Computed values

r2SCAN meta-GGA gives NbW2MoB4 (No. 38) a lightness (L*) of 78, a redness (a*) of 2, a b* of 1 and a chroma C* of 2. r2SCAN+rVV10 gives Cs2NbCl2F4 (No. 12) a shortest Nb–F bond length of 1.97 Å, a shortest Nb–Cl bond length of 2.47 Å and a shortest Cs–F bond length of 3.11 Å. r2SCAN meta-GGA gives Ca2RhZn3 (R-3m) a bandwidth of hyperbolic dispersion of 0.00 eV and a ⟨ε2^inter⟩ (800–2500 nm) of 37. r2SCAN+rVV10 gives Li3Sc2PuTe6 (No. 12) an average partial charge on lithium by Bader partitioning of 0.90 e, an average partial charge on scandium by Bader partitioning of 1.71 e, an average partial charge on plutonium by Bader partitioning of 1.58 e and an average partial charge on tellurium by Bader partitioning of -1.28 e. r2SCAN meta-GGA predicts that Pd2US4 (I41/a) has a Pugh's ratio B/G of 3.89, a longitudinal sound velocity vL of 4.32 km/s, a transverse sound velocity of 1.89 km/s, a mean sound velocity vm of 2.14 km/s, a θD of 236 K and a minimal lattice thermal conductivity (k_min) of 0.62 W/(m·K). r2SCAN meta-GGA gives MgMn2Pd3 (P2/m) a product of resistivity and electron mean free path along the least favourable axis of 38.3 ×10⁻¹⁶ Ω m². r2SCAN+rVV10 predicts that Sr2YInTe5 (No. 36) has a bandgap pressure coefficient αP of 14.0 meV/GPa, a theoretical V(dE_g/dV) of -0.49 eV, a theoretical hydrostatic deformation potential of the lowest direct gap (dE/d ln V) of -0.49 eV and a bulk modulus of elasticity of 34.8 GPa. r2SCAN meta-GGA predicts that PuRhHg (No. 63) has an imaginary part of the interband dielectric function at 0.5 eV of 98, an imaginary part of the interband dielectric function at 0.75 eV of 66, an imaginary part of the interband dielectric function at 1 eV of 45, an imaginary part of the interband dielectric function at 1.25 eV of 37, an imaginary part of the interband dielectric function at 1.5 eV of 30 and an imaginary part of the interband dielectric function at 2 eV of 21. HSE06 hybrid DFT predicts that TlAlF4 (P4/mmm) has a theoretical lowest direct bandgap of 5.53 eV, a theoretical E_gap with SO coupling of 5.24 eV and a theoretical Eg^dir (with SOC) of 5.29 eV. r2SCAN+rVV10 predicts that the 119Sn Mössbauer spectrum of Cs2SnIBr3 (I4mm) has a Sn isomer shift δ (vs. CaSnO3 or SnO2) of 4.04 mm/s, a Sn Mössbauer ΔEQ of 0.07 mm/s, a main component Vzz of the EFG tensor at Sn of -0.82 ×10²¹ V/m² and a tin electric field gradient (EFG) asymmetry parameter of 0.00. r2SCAN meta-GGA predicts that RbCu(SO4)2 (P-1) has a me* (25° from [100]) of 9.0 m_0 and an electron effective mass along a direction 20° from [001] of 31 m_0. r2SCAN+U gives CsBaCrO4 (P21/m) a number of electrons in occupied 2p states per O atom of 4.9 and a DOS-weighted average of E − E_VBM over occupied O 2p states of -3.93 eV.